Q: What does r2SCAN+rVV10 give for the reaction O-H* + Ta(NtBu)(NEt2)3 → O-Ta(NtBu)(NEt2)2* + HNEt2 (first ligand exchange) on amorphous HfO2 with 6.7 OH per nm² (1.19 nm² cell) (remark: crowded by its periodic images; one patch of a glass that a learned potential made)?
A: The net Bader charge of the reacting H atom at the saddle point is 0.57 e, the net Bader charge of the reacting Ta atom at the saddle point is 2.59 e and the net Bader charge of the reacting N atom at the saddle point is -1.19 e.

Task: estimate the RPBE//rev-vdW-DF2 result for Ni(tmeda)Cl2 adsorbed on Al/Ni-terminated NiAl(110) precovered with 7.3 CH3 per nm² (1.64 nm² cell, tmeda: tetramethylethylenediamine) (remark: the same calculation in rev-vdW-DF2 missed its lab check on clean surfaces; may be bound too weakly, as this method favours another spin).
Answer: adsorption energy E_ads (negative = bound) 0.95 eV and change in adsorption energy relative to the clean surface (positive = weaker binding) 1.03 eV

Task: estimate the PBEsol result for the band of the O-H stretch of OH bonded to Hf (the 2nd highest in wavenumber of 3 such; one mode per cell) at the reacting site before the step Hf-O-H* + InMe3 → Hf-O-InMe2* + CH4 (earlier: HfCl4 binds at O-H and loses Cl as HCl, then H2O replaces the grafted group's Cl with OH, releasing HCl (three times)) on α-cristobalite SiO2(101) with 4.9 single silanols per nm² (1.6 nm² cell).
Answer: mean internuclear distance r of the bonds taking part in the stretch 0.969 Å

Task: estimate the DD-r2SCAN result for a substitutional Li dopant in cubic diamond (C) (μ_tot(q = +1) = 2 μB, μ_tot(q = 0) = 3 μB) (remark: the spin is unsure; such values missed their lab check).
Answer: classical (Franck-Condon) emission energy for radiative electron capture at charge +1 4.14 eV, vertical electron photoionization energy of the defect in charge state 0 4.63 eV, photon energy of vertical emission on hole capture at charge 0, if radiative 0.95 eV and vertical photoionization energy for hole emission from charge state +1 1.45 eV